Calculated properties

aminated m-HfO2(001) with 3.8 bridging NH2/nm² and 3.8 bridging OH/nm², surface Hf atom (bonded to 5 O and N, and to Cl of the adsorbate; 1.2 Å below the adsorbate-free surface's top heavy atom) beside reacted HCl (split into Cl (on Hf) and H (on O)), surface concentration Γ = 0.95 nm⁻² / PBEsol ΔSCF on r2SCAN+rVV10 geometries (remark: its lab check passed, but had no case like this; the surface is metastable, as it has a lower form; its calibration, in a metal, may not carry over; other products may be lower; less sure for a transition metal in a compound) / Hf 4f7/2 binding energy (referenced to the vacuum level of the adsorbate-free surface, calibrated to one measured line): 20.58 eV